DFT results

Within RPBE//r²SCAN+rVV10, the reaction O-Zr(NMe2)3* + NH2 → O-Zr(NMe2)2(NMeCH2)* + NH3 (hydrogen abstraction by a radical; following O-H* + Zr(NMe2)4 → O-Zr(NMe2)3* + HNMe2; the grafted Zr is bonded to one O and one OH of the surface) on α-cristobalite SiO<sub>2</sub>(101) with single silanols (one OH per surface Si) at 4.9 per nm² (1.63 nm² cell) (remark: not checked against measurements; a lower path may exist; depends on whether the radical takes a hydrogen bond; the starting surface has a lower form) is found to have an activation barrier (from the adsorbed state) of -0.02 eV, a transition-state energy (relative to the separated reactants) of -0.07 eV, a reverse barrier (from the adsorbed products) of 0.94 eV and an overall barrier (largest rise from any state to a later one, desorption included) of 0.00 eV. Within HSE06 ΔSCF, an N atom (bonded to 3 Si at 1.77 to 1.81 Å; 1.5 Å from the defect's centre; 1.9 Å into the Si from the interface) at a Si vacancy (charge 0; 2.5 Å into the Si from the interface) in a stack of (001)Si/Si<sub>3</sub>N<sub>4</sub> structure (remark: atoms' shifts narrowly missed their lab check; one small model of the interface; atoms move off their sites) is found to have a core-level N 1s binding-energy shift (relative to the same atom without the defect) of -0.09 eV. EtSH adsorbed on bare zinc-blende ZnS(110) (coverage 0.82 per nm², intact) was studied in r²SCAN+rVV10, where its net Bader charge on the adsorbate equals 0.12 e and its vacuum level shift on adsorption equals -0.62 eV. Within LAK on r²SCAN+rVV10 geometries, 2H-MoS<sub>2</sub> (P63/mmc) substitutionally doped with tantalum to 5.8×10²⁰ cm⁻³ (3.12% of the molybdenum sites) (bulk layered crystal, periodic array of neutral dopants, at the undoped r2SCAN+rVV10 lattice, no spin-orbit coupling) (remark: the same calculation in HSE06 missed its lab check) is found to have a calculated change in the band gap (undoped host with as many holes in jellium) of 0.003 eV, an optical effective mass (undoped host with as many holes in jellium) of 0.838 m_e and a unscreened plasma energy (undoped host with as many holes in jellium) of 0.974 eV. Within rev-vdW-DF2, F at a subsurface interstitial site of the Ni-terminated δ-phase Ni<sub>2</sub>Si(100) surface (axes b < a < c, the most weakly bound atom of an adsorbed layer of 5.7 F atoms/nm² (3 per cell), with the others left on the surface, most stable site up to 2.15 Å deep) is found to have a height of F above the clean surface's top atoms of -1.73 Å, a distance from F to the nearest Ni of 2.06 Å, a distance from F to the nearest Si of 2.42 Å, a distance from F to the nearest other F of the layer of 4.05 Å and a Bader charge of F of -0.75 e. Within RPBE//r²SCAN+rVV10, the etch step *PdCl + *Cl → PdCl2(g) (the Pd is an adatom, and takes Cl from the terrace) on Pd(111) with a terrace Cl density of 1.0 per nm² (1.05 nm² cell) (remark: not checked against measurements; a higher saddle may lie on the way; its electronic state is in doubt; the open-shell product is less sure) is found to have an overall barrier (largest rise from any state to a later one, desorption included) of 2.45 eV. the intermediate in the aqueous cleavage of the Si-H bond of Si(SiH3)3-H (a cluster model of silicon) by F⁻ (no further explicit waters, etchant at 1 mol/L, associative path; at this point: adduct) was studied in ωB97M-V/SMD//B3LYP-D4, where its Si-H Wiberg bond order (bond to the leaving group) equals 0.88, its intrinsic atomic orbital charge on the central Si equals 0.45 e, its intrinsic atomic orbital charge on the leaving H equals -0.17 e and its Si-F Wiberg bond order (new bond) equals 0.33. scandium-doped wurtzite Zn<sub>0.67</sub>Mg<sub>0.33</sub>O (8.33% of the cation sites) with 4.17% compensating cation vacancies (stress-free, one quasi-random Zn26Mg16Sc4O48 cell, lowest unconstrained path found for polarization reversal in 48 formula units) was studied in r²SCAN+rVV10, where its volume per cation site (at the transition state) equals 23.49 Å³, its c/a ratio (at the transition state) equals 1.504 and its calculated band gap (at the transition state) equals 2.06 eV. a ferroelectric Pca2_1 HfO<sub>2</sub>(001) film sandwiched between Ti-terminated TiN(111) electrodes under short-circuit conditions (8 cation planes thick, rock-salt TiN strained to fit the film, abrupt single-domain model, polarization counted from cubic fluorite, with 1/2 O added and 1/2 H added for each outermost cation at its top interface, polarized away from the top interface, at the interface that the polarization points away from) was studied in r²SCAN+rVV10 (remark: not checked against measurements), where its areal density of contacts from the film's Hf to the electrode's Ti equals 24.2 per nm², its shortest length of contacts from the film's Hf to the electrode's Ti equals 3.02 Å and its mean length of contacts from the film's Hf to the electrode's Ti equals 3.44 Å. A surface Hf atom (bonded to 5 O, and to F of the adsorbate; 1.2 Å below the adsorbate-free surface's top heavy atom) beside reacted MoF6 (split into F5MoO (with O from the slab, on Hf) and F (on Hf)) on hydroxyl-covered monoclinic HfO<sub>2</sub>(001) with a bridging OH density of 7.6 × 10¹⁴ cm⁻² (coverage 0.95 per nm²) was studied in r²SCAN+rVV10 (remark: other products may be lower), where its shortest bond length Hf-O equals 2.01 Å, its longest bond length Hf-O equals 2.21 Å and its bond length Hf-F (to the adsorbate) equals 2.06 Å. Sc at the grain boundary of a Σ3 (110) twist bicrystal of bcc Mo (1.19 solute atoms per nm²) was studied in RPBE (remark: the same calculation in r2SCAN missed its lab check; the solute's site lies off the boundary plane), where its segregation energy from its most stable site in bulk Mo (negative if bound) (most stable site) equals 0.12 eV. Within r²SCAN on HSE06 geometries, a pair made of a S substitutional on O and a Zn vacancy defect in wurtzite ZnO (charge -1, spin 1/2, about Cs symmetry, nucleus: O with 4 Zn at 1.96 to 1.99 Å, 3.59 Å from the atom with the most spin, mean of 2 alike) (remark: this charge is never the stable one; in a test radical the isotropic part was over 25% off the all-electron value) is found to have an isotropic ¹⁷O hyperfine coupling a of -4.69 MHz and an axial ¹⁷O hyperfine coupling b (A∥ = a + 2b) of -4.28 MHz. An O atom (neighbours Ga at 1.84 Å (which has 4 O), Ga at 1.86 Å (4 O), Ga at 1.87 Å (3 O); 2.72 Å from the defect) at interstitial H (charge -1; as H on metal; nearest metals Ga at 1.5 Å, Ga at 2.6 Å, Ga at 2.6 Å, Ga at 2.7 Å and Ga at 3.4 Å) in amorphous Ga2O3 was studied in HSE06 ΔSCF on r²SCAN geometries (remark: not checked against measurements; a learned potential made the glass; usually not the lowest form at this charge; without the cell's charged background, about 0.2 eV higher per unit of positive charge), where its core-level O 1s binding-energy shift (relative to its element's mean in the defect-free film) equals 0.08 eV. A Fe substitutional on Ti in rhombohedral BaTiO<sub>3</sub> (with the pure elements as reservoirs) was studied in HSE06 hybrid DFT (remark: not converged with the cell's size; a hybrid suits this metal reservoir poorly; not checked against measurements), where its formation energy with Fermi level at valence band top (charge +3) equals 4.47 eV. An O atom (bonded to 1 Ga and 2 Zn; to 2 Ga and 2 Zn without the defect; 3.27 Å from the defect) at an O vacancy (charge 0; the missing O was bonded to 3 Ga; nearest metals Ga at 1.3 Å, Ga at 1.8 Å, Ga at 2.9 Å, Zn at 3.4 Å and Ga at 3.5 Å) in amorphous gallium-zinc oxide (2:1 Ga:Zn) was studied in HSE06 on r²SCAN geometries (remark: such values missed their lab check; a learned potential made the glass; includes a lasting rearrangement of the glass), where its quadrupole coupling C_Q of ¹⁷O equals 5.00 MHz. An N atom (in C12H35HfN4; bonded to H, 2 C and Hf; donating an H bond to O; one of 3 alike) of reacted Hf(NEtMe)4 (turned into C12H35HfN4 (with H3 from the slab, on O)) on TiN(111) with a mixed O/OH termination (O:OH = 2:1) filling all sites of the next N layer (coverage 0.62 per nm²) was studied in RPBE ΔSCF on r²SCAN+rVV10 geometries (remark: its lab check passed, but had no case like this; an idealized termination; other products may be lower; the hole is probably overscreened in this small cell), where its core-level N 1s binding energy (from the Fermi level, calibrated to one measured line) equals 400.86 eV and its core-level N 1s binding-energy shift (relative to the substrate's own line) equals 3.64 eV. antipolar orthorhombic Pbca Hf<sub>0.5</sub>Zr<sub>0.5</sub>O<sub>2</sub> with a lanthanum cation fraction of 12.5% and a compensating oxygen-vacancy concentration of 3.12% of O sites (clamped to the polar phase's (001) plane at +2% biaxial strain, in its own lowest orientation, one quasi-random Hf14Zr14La4O62 cell) was studied in r2SCAN meta-GGA (remark: not checked against measurements), where its calculated band gap (counting any defect levels) equals 4.19 eV. Within r²SCAN+rVV10, the etch step *Al + *NH2 + HBr(g) → *Al-Br + NH3(g) (HBr turning NH2 into NH3; once the site has reacted with 1 HBr) on (10-10) face of AlN with one F adsorbed on each topmost Al site and one H on each topmost N site (0.93 nm² cell) (remark: the reference surface relaxed to a lower form; the saddle covers only a later part of the step) is found to have a change in the cell's outward dipole (at the transition state, from the surface before the step) of -0.04 e Å. Within ωB97M-V/C-PCM//B3LYP-D4, Ti-N bond breaking at the oxidized surface of titanium nitride (modeled by the cluster TiF<sub>3</sub>-NHTi(OH)<sub>3</sub>) by an aqueous F⁻ etchant (3 further explicit waters, etchant at 1 mol/L, a path on which the metal first binds the new group) (remark: this method missed its lab check; the change with temperature is unreliable; the metal has fewer neighbors than in many solids, so may react far more easily than its film; the metal may hold too few waters; ωB97M-V's barriers on metals are below measured ones; forms with a further bridge, which can be much lower, were left out) is found to have a log10 of the Eyring rate per bond in s⁻¹ (80 °C, 1 mol/L of etchant) of 7.3. A surface O atom (bonded to 2 Ir, and to Ti of the adsorbate; 0.3 Å above the adsorbate-free surface's top heavy atom) beside reacted TiBr4 (split into Br3Ti (on Ir and O) and Br (on Ir)) on Ir(111)-(2×2) with 0.25 ML of O in fcc sites (coverage 0.98 per nm²) was studied in RPBE ΔSCF on r²SCAN+rVV10 geometries (remark: its lab check passed, but had no case like this; other products may be lower), where its core-level O 1s binding energy (from the Fermi level, calibrated to one measured line) equals 529.83 eV. The recoil ejection of Mo from the surface of monolayer MoS<sub>2</sub> containing Cl_S substitutional defects at 2.9 nm⁻² (kick along the outward normal to the Mo atom, which has 4 Mo-S and 2 Mo-Cl bonds to the surface and lies 1.90 Å below the highest atom, 1.40 nm² cell at 0 K, one trajectory after a recoil of 12.14 eV, the departing fragment being the kicked atoms with any ligands that hung on them, less any that have broken away) was studied in r²SCAN molecular dynamics, where its force pulling the departing fragment back (at 140.9 fs) equals 1.17 eV/Å, its force pulling the departing fragment back (at 174.57 fs) equals 0.66 eV/Å, its force pulling the departing fragment back (at 211.35 fs) equals 2.45 eV/Å, its force pulling the departing fragment back (at 307.38 fs) equals 2.44 eV/Å, its force pulling the departing fragment back (at 369.62 fs) equals 0.02 eV/Å and its force pulling the departing fragment back (at 407.02 fs) equals -1.77 eV/Å. A surface O atom (bonded to H and Al, and to Ga of the adsorbate; donating 2 H bonds to O; 0.2 Å above the adsorbate-free surface's top heavy atom) beside intact adsorbed GaBr3 on hydroxylated α-Al2O3(0001), with 15.3 bridging OH per nm² (coverage 0.73 per nm²) was studied in r²SCAN+rVV10, where its bond length O-H equals 0.99 Å, its bond length O-Al equals 1.94 Å, its bond length O-Ga (to the adsorbate) equals 1.92 Å and its shortest hydrogen-bond length from H to its acceptor (donated to O) equals 1.94 Å. An O atom (neighbours Ga at 1.88 Å (which has 4 O), Ga at 1.95 Å (5 O), In at 2.18 Å (6 O), Zn at 2.22 Å (5 O); 3.56 Å from the defect) at interstitial H (charge -1; as H on metal; nearest metals Ga at 1.6 Å, Zn at 1.8 Å, Ga at 2.9 Å, Ga at 3.2 Å and In at 3.4 Å) in amorphous InGaZnO_x (In/Ga/Zn molar ratio 3/2/1) was studied in HSE06 on r²SCAN geometries (remark: such values missed their lab check; a learned potential made the glass; usually not the lowest form at this charge), where its quadrupole coupling C_Q of ¹⁷O equals 3.75 MHz and its field-gradient asymmetry η equals 0.68. Be on Zr's site in monoclinic ZrO2 in P21/c (net spin 1 μB at charge -1 and 0 μB at charge -2) was studied in HISS (remark: it has rearranged away from the named sites; one charge is never the lowest (negative U); the host also self-traps holes; from an extrapolated curve; such barriers missed their lab check, and real ones can be far lower), where its classical capture barrier from the configuration-coordinate curves (hole capture at charge -2) equals 0.00 eV. One impact of a neutral 25 eV Br atom on structurally rearranged model of a-Si<sub>3</sub>N<sub>4</sub> with F and NH species (incident along the normal, aimed at a point 0.1 Å from the highest Si atom, on a line that passes 0.69 Å from F 0.6 Å above the top and 0.10 Å from Si 0.8 Å below the top, slab at 0 K, depths below the host's highest atom, negative above it) was studied in r²SCAN molecular dynamics (remark: one trajectory, not a mean; a learned potential made the glass), where its depth of the projectile (at 1.2 fs) equals -3.96 Å, its depth of the projectile (at 9.3 fs) equals -3.33 Å, its depth of the projectile (at 17.4 fs) equals -2.70 Å, its depth of the projectile (at 25.5 fs) equals -2.09 Å, its depth of the projectile (at 29.2 fs) equals -1.84 Å and its depth of the projectile (at 35.3 fs) equals -1.48 Å. substitutional C on the O site plus added H near the a-SiO<sub>2</sub>/a-InGaZnO<sub>4</sub> heterointerface (interface model 2) (1.9 Å into the amorphous InGaZnO4 from interface 1) was studied in HISS (remark: one site in one model; shallow levels aren't counted; the passivant doesn't stay bonded at the defect; includes a wider rearrangement of the stack; its depth differs with its charge), where its stable charge with the Fermi level at the VBM of amorphous InGaZnO4 equals 7 e and its stable charge with the Fermi level at the CBM of amorphous InGaZnO4 equals -1 e. Within harmonic transition-state theory on optB88-vdW//rev-vdW-DF2, (CH3)2NNH2(ads) → N(CH3)2(ads) + NH2(ads) on Rh(111) at an acac precoverage of 1.9 nm⁻² (1.57 nm² cell, acac: acetylacetonate) (remark: the same calculation in rev-vdW-DF2 missed its lab check on clean surfaces' barriers; any barrier to entering the layer is left out; may be too fast, as any rise to the separated fragments isn't counted) is found to have a log10 of the reaction probability per collision from the gas (300 °C, if the layer doesn't block it) of 0.0. gaseous W(CO)4(thf) (name: tetracarbonyl(tetrahydrofuran)tungsten) was studied in ωB97M-V//ωB97X-D3(BJ) (remark: not checked against measurements), where its vertical ionization energy equals 7.05 eV, its vertical electron affinity equals 0.67 eV, its adiabatic electron affinity equals 0.99 eV and its anion vertical detachment energy equals 1.49 eV. A surface Ru atom (bonded to H and 9 Ru, and to Si of the adsorbate; 1.1 Å below the adsorbate-free surface's top heavy atom) beside reacted SiH3(NEt2) (split into C4H11NSi (on O and Ru) and 2 × H (on Ru)) on Ru(0001), with a quarter layer of O in hcp hollows (2×2) (coverage 0.99 per nm²) was studied in r²SCAN+rVV10 (remark: other products may be lower), where its bond length Ru-H equals 1.63 Å, its shortest bond length Ru-Ru equals 2.64 Å, its longest bond length Ru-Ru equals 2.74 Å and its bond length Ru-Si (to the adsorbate) equals 2.41 Å. an individual P atom on an uncovered MgO(100) substrate was studied in GGA-PBEsol (remark: the same calculation in r2SCAN+rVV10 missed its lab check on barriers), where its hopping diffusion barrier in the easiest direction equals 1.201 eV. Within HSE06-D3(BJ)//r²SCAN+rVV10, the ligand transfer F* + NbCl5 → Cl* + NbFCl4, which hands Cl to a top Ga atom (originally bonded to 5 F) on five-coordinate site of GaF<sub>3</sub>(01-12) (2.01 nm² cell) (remark: not checked against measurements; the ligand ends on another atom) is found to have a reaction energy (from the separated reactants to the separated products) of -0.45 eV. Within r²SCAN molecular dynamics, the recoil ejection of O from the surface of Si<sub>0.5</sub>Ge<sub>0.5</sub> (100) (2×1) dimer-reconstructed surface, one H per dimer atom, with 6.5 extra O/nm² (kick along the outward normal to the O atom, which has 2 O-Si bonds to the surface and lies 1.21 Å below the highest atom, 1.22 nm² cell at 0 K, one trajectory after a recoil of 12.02 eV) is found to have a magnetic moment within the O's atomic spheres (at 4.59 fs) of 0.00 μB, a magnetic moment within the O's atomic spheres (at 9.86 fs) of 0.00 μB, a magnetic moment within the O's atomic spheres (at 15.27 fs) of 0.48 μB, a magnetic moment within the O's atomic spheres (at 23.46 fs) of 1.05 μB, a magnetic moment within the O's atomic spheres (at 34.49 fs) of 1.13 μB and a magnetic moment within the O's atomic spheres (at 50.24 fs) of 1.24 μB.